SevenNet-0 (machine-learned potential) predicts that Mg4SiGeO8 (Pmc21) has a shear modulus (Hill average) of 64.25 GPa, a Young's modulus (Hill average) of 161.9 GPa, a highest zone-centre vibration of the computed cell of 922.4 cm⁻¹, an energy of mixing from Mg2SiO4 and Mg2GeO4 in the Pnma structure of 2.508 meV/atom, a Poisson's ratio (Hill average) of 0.260 and a longitudinal speed of sound in a polycrystal of 7.507 km/s. DFT-PBEsol gives Al1 Bi1 O4 (Cmmm, #65) a shear modulus (Hill average) of 90.92 GPa, a Young's modulus (Hill average) of 233.8 GPa, a Poisson's ratio (Hill average) of 0.286, a longitudinal speed of sound in a polycrystal of 6.414 km/s, a transverse speed of sound in a polycrystal of 3.513 km/s and an elastic Debye temperature of 520.2 K. PET-MAD-S 1.6 (machine-learned potential) gives TaNb3W3 (Cmcm) a shear modulus (Hill average) of 59.07 GPa, a Young's modulus (Hill average) of 157.6 GPa, a highest zone-centre vibration of the computed cell of 208.2 cm⁻¹, an energy of mixing from Ta4W3 and Nb4W3 in the I4/mmm structure of 0.430 meV/atom, a Poisson's ratio (Hill average) of 0.334 and a longitudinal speed of sound in a polycrystal of 4.113 km/s. MACE-MPA-0 (machine-learned potential) gives Ni5Cu4 (I4/mmm) a shear modulus (Hill average) of 68.86 GPa, a Young's modulus (Hill average) of 180.9 GPa, an elastic constant C11 of 281.1 GPa, an elastic constant C12 of 68.47 GPa, an elastic constant C13 of 138.7 GPa and an elastic constant C33 of 202.6 GPa. DFT-PBEsol predicts that YAsS (Pnma) has a shear modulus (Hill average) of 62.89 GPa, a Young's modulus (Hill average) of 153.4 GPa, a Poisson's ratio (Hill average) of 0.220, a longitudinal speed of sound in a polycrystal of 5.697 km/s, a transverse speed of sound in a polycrystal of 3.414 km/s and an elastic Debye temperature of 413.6 K. hybrid DFT (HSE06) gives Ag3 Au1 Bi4 Sr4 (P4̄3m, #215) a shear modulus (Hill average) of 18.76 GPa, a Young's modulus (Hill average) of 49.04 GPa, a highest zone-centre vibration of the computed cell of 132.7 cm⁻¹, an energy of mixing from SrAuBi and SrAgBi in the F-43m structure of 1.800 meV/atom, a Poisson's ratio (Hill average) of 0.307 and a longitudinal speed of sound in a polycrystal of 2.953 km/s. MACE-MPA-0 (machine-learned potential) predicts that Ga1 In1 N7 Sc5 (R3m, #160) has a shear modulus (Hill average) of 125.7 GPa, a Young's modulus (Hill average) of 309.0 GPa, an elastic constant C11 of 382.3 GPa, an elastic constant C12 of 109.8 GPa, an elastic constant C13 of 85.79 GPa and an elastic constant C33 of 383.7 GPa. PET-OMAD-S (machine-learned potential) gives Si1 Ti1 Zr1 (I4/mmm, #139) a shear modulus (Hill average) of 63.22 GPa, a Young's modulus (Hill average) of 161.7 GPa, an elastic constant C11 of 165.3 GPa, an elastic constant C12 of 113.2 GPa, an elastic constant C13 of 73.10 GPa and an elastic constant C33 of 249.2 GPa. MACE-MPA-0 (machine-learned potential) predicts that Bi2 Mn1 Sc3 Zr3 (P6̄2m, #189) has a shear modulus (Hill average) of 36.96 GPa, a Young's modulus (Hill average) of 92.84 GPa, an elastic constant C11 of 113.1 GPa, an elastic constant C12 of 43.35 GPa, an elastic constant C13 of 41.82 GPa and an elastic constant C33 of 92.77 GPa. MACE-MPA-0 (machine-learned potential) gives P4 V1 (C2/m, #12) a shear modulus (Hill average) of 86.95 GPa, a Young's modulus (Hill average) of 206.3 GPa, a Poisson's ratio (Hill average) of 0.186, a longitudinal speed of sound in a polycrystal of 7.608 km/s, a transverse speed of sound in a polycrystal of 4.723 km/s and an elastic Debye temperature of 630.0 K. PET-MAD-S 1.6 (machine-learned potential) gives Al3 S6 Y2 (C2, #5) a shear modulus (Hill average) of 26.81 GPa, a Young's modulus (Hill average) of 69.23 GPa, a highest zone-centre vibration of the computed cell of 362.5 cm⁻¹, a Poisson's ratio (Hill average) of 0.291, a longitudinal speed of sound in a polycrystal of 5.238 km/s and a transverse speed of sound in a polycrystal of 2.843 km/s. PET-OMAD-S (machine-learned potential) gives Cd3 Mg2 S1 Te4 (Cm, #8) a shear modulus (Hill average) of 13.37 GPa, a Young's modulus (Hill average) of 36.12 GPa, a Poisson's ratio (Hill average) of 0.350, a longitudinal speed of sound in a polycrystal of 3.444 km/s, a transverse speed of sound in a polycrystal of 1.653 km/s and an elastic Debye temperature of 175.2 K. DFT (r2SCAN) predicts that Cu2 Hf1 S4 Zn1 (P4̄2m, #111) has a shear modulus (Hill average) of 22.73 GPa, a Young's modulus (Hill average) of 62.32 GPa, an elastic constant C11 of 104.4 GPa, an elastic constant C12 of 74.54 GPa, an elastic constant C13 of 67.82 GPa and an elastic constant C33 of 96.92 GPa. EAM (force field) gives Co4Ni3Pt2Cu (Cm) a shear modulus (Hill average) of 62.93 GPa, a Young's modulus (Hill average) of 170.5 GPa, a highest zone-centre vibration of the computed cell of 304.4 cm⁻¹, an energy of mixing from Co4Ni5Cu and Co4Pt5Cu in the Cm structure of -55.87 meV/atom, a Poisson's ratio (Hill average) of 0.354 and a longitudinal speed of sound in a polycrystal of 4.728 km/s. PET-OMat-S (machine-learned potential) predicts that Hf3 Ru1 S1 Zr3 (P1, #1) has a shear modulus (Hill average) of 45.12 GPa, a Young's modulus (Hill average) of 119.8 GPa, a highest zone-centre vibration of the computed cell of 446.1 cm⁻¹, an energy of mixing from Zr6RuS and Hf6RuS in the P-1 structure of 14.12 meV/atom, a Poisson's ratio (Hill average) of 0.328 and a longitudinal speed of sound in a polycrystal of 4.320 km/s. PET-OMAD-S (machine-learned potential) gives Pd5AuAl6 (P2/m) a shear modulus (Hill average) of 47.44 GPa, a Young's modulus (Hill average) of 128.7 GPa, a Poisson's ratio (Hill average) of 0.356, a longitudinal speed of sound in a polycrystal of 4.971 km/s, a transverse speed of sound in a polycrystal of 2.351 km/s and an elastic Debye temperature of 324.0 K. PET-OMat-S (machine-learned potential) gives Ag2 Bi1 In4 Sb1 Te4 (C222, #21) a shear modulus (Hill average) of 13.67 GPa, a Young's modulus (Hill average) of 36.18 GPa, a highest zone-centre vibration of the computed cell of 163.3 cm⁻¹, an energy of mixing from AgIn2SbTe2 and AgIn2BiTe2 in the I-4m2 structure of -0.062 meV/atom, a Poisson's ratio (Hill average) of 0.324 and a longitudinal speed of sound in a polycrystal of 3.006 km/s. PET-OMat-S (machine-learned potential) predicts that Co4 Fe3 Mn5 Si2 Sn2 (I4̄2m, #121) has a shear modulus (Hill average) of 65.79 GPa, a Young's modulus (Hill average) of 170.2 GPa, a highest zone-centre vibration of the computed cell of 336.7 cm⁻¹, an energy of mixing from Mn4Co2SnSi and Fe4Co2SnSi in the P-4m2 structure of 53.11 meV/atom, a Poisson's ratio (Hill average) of 0.293 and a longitudinal speed of sound in a polycrystal of 5.215 km/s. MACE-MPA-0 (machine-learned potential) gives Rh2AgSn2 (P4/mbm) a shear modulus (Hill average) of 38.24 GPa, a Young's modulus (Hill average) of 104.0 GPa, an elastic constant C11 of 178.8 GPa, an elastic constant C12 of 118.1 GPa, an elastic constant C13 of 94.64 GPa and an elastic constant C33 of 151.8 GPa. DFT-PBEsol gives Br3 Cs2 I1 (Cm, #8) a shear modulus (Hill average) of 2.93 GPa, a Young's modulus (Hill average) of 7.96 GPa, a highest zone-centre vibration of the computed cell of 192.6 cm⁻¹, a Poisson's ratio (Hill average) of 0.359, a longitudinal speed of sound in a polycrystal of 1.894 km/s and a transverse speed of sound in a polycrystal of 0.888 km/s. GFN1-xTB (tight binding) gives As3 In8 P5 (Cm, #8) a shear modulus (Hill average) of 20.63 GPa, a Young's modulus (Hill average) of 55.67 GPa, a Poisson's ratio (Hill average) of 0.349 and a Vickers hardness (empirical estimate) of 3.115 GPa. MACE-MPA-0 (machine-learned potential) gives Mn1 Ni4 Si6 (I4̄2m, #121) a shear modulus (Hill average) of 55.60 GPa, a Young's modulus (Hill average) of 146.9 GPa, an elastic constant C11 of 214.1 GPa, an elastic constant C12 of 106.3 GPa, an elastic constant C13 of 101.5 GPa and an elastic constant C33 of 189.3 GPa. PET-MAD-S 1.6 (machine-learned potential) gives Cu5 Sc1 (P6/mmm, #191) a shear modulus (Hill average) of 54.32 GPa, a Young's modulus (Hill average) of 140.5 GPa, an elastic constant C11 of 183.6 GPa, an elastic constant C12 of 78.05 GPa, an elastic constant C13 of 71.72 GPa and an elastic constant C33 of 211.6 GPa. PET-OMat-S (machine-learned potential) gives VFe5S8 (Pm) a shear modulus (Hill average) of 30.65 GPa, a Young's modulus (Hill average) of 77.05 GPa, a highest zone-centre vibration of the computed cell of 434.9 cm⁻¹, a Poisson's ratio (Hill average) of 0.257, a longitudinal speed of sound in a polycrystal of 4.613 km/s and a transverse speed of sound in a polycrystal of 2.639 km/s. MACE-MPA-0 (machine-learned potential) gives Au1 Br2 K3 (Immm, #71) a shear modulus (Hill average) of 6.77 GPa, a Young's modulus (Hill average) of 17.61 GPa, a Poisson's ratio (Hill average) of 0.300, a longitudinal speed of sound in a polycrystal of 2.615 km/s, a transverse speed of sound in a polycrystal of 1.397 km/s and an elastic Debye temperature of 138.4 K. SevenNet-0 (machine-learned potential) gives Ca2RuH6 (Fm-3m) a shear modulus (Hill average) of 19.40 GPa, a Young's modulus (Hill average) of 51.43 GPa, an elastic constant C11 of 79.51 GPa, an elastic constant C12 of 34.02 GPa, an elastic constant C44 of 17.44 GPa and a Poisson's ratio (Hill average) of 0.326. DFT-PBEsol predicts that C4 Ca1 Cd1 N4 S4 (C2, #5) has a shear modulus (Hill average) of 6.06 GPa, a Young's modulus (Hill average) of 15.52 GPa, a highest zone-centre vibration of the computed cell of 2040 cm⁻¹, a Poisson's ratio (Hill average) of 0.281, a longitudinal speed of sound in a polycrystal of 2.880 km/s and a transverse speed of sound in a polycrystal of 1.590 km/s. DFT-PBEsol predicts that Rb4 S1 Te1 (R3̄m, #166) has a shear modulus (Hill average) of 6.19 GPa, a Young's modulus (Hill average) of 16.32 GPa, an elastic constant C11 of 21.92 GPa, an elastic constant C12 of 11.15 GPa, an elastic constant C13 of 11.30 GPa and an elastic constant C33 of 23.76 GPa. PET-OMAD-S (machine-learned potential) predicts that Al3 Cd2 Mg1 Sc2 (Immm, #71) has a shear modulus (Hill average) of 32.57 GPa, a Young's modulus (Hill average) of 84.50 GPa, a highest zone-centre vibration of the computed cell of 287.3 cm⁻¹, a Poisson's ratio (Hill average) of 0.297, a longitudinal speed of sound in a polycrystal of 4.954 km/s and a transverse speed of sound in a polycrystal of 2.661 km/s. PET-OMat-S (machine-learned potential) gives RbK3In4Sb4H4 (R3m) a shear modulus (Hill average) of 10.04 GPa, a Young's modulus (Hill average) of 25.83 GPa, an elastic constant C11 of 48.46 GPa, an elastic constant C12 of 17.17 GPa, an elastic constant C13 of 8.27 GPa and an elastic constant C33 of 27.64 GPa. PET-OMAD-S (machine-learned potential) gives Cd1 S1 Te2 Zn2 (I4̄m2, #119) a shear modulus (Hill average) of 19.09 GPa, a Young's modulus (Hill average) of 51.07 GPa, an elastic constant C11 of 86.77 GPa, an elastic constant C12 of 26.43 GPa, an elastic constant C13 of 43.44 GPa and an elastic constant C33 of 70.93 GPa. EAM (force field) predicts that Pt3Cu2Al2 (R3m) (remark: doubtful: it relaxed to a cell whose proportions differ from the given one's by over 8%) has a shear modulus (Hill average) of 45.61 GPa, a Young's modulus (Hill average) of 124.3 GPa, an elastic constant C11 of 251.7 GPa, an elastic constant C12 of 136.6 GPa, an elastic constant C13 of 106.6 GPa and an elastic constant C33 of 183.7 GPa.